With AM05, we obtain for orthorhombic Ga3AlAsSbP2 (space group #25) an energy relative to the composition-weighted average of Ga3AlAsSb3 and Ga3AlAsP3 in their Pmm2 forms of 27.85 meV/atom.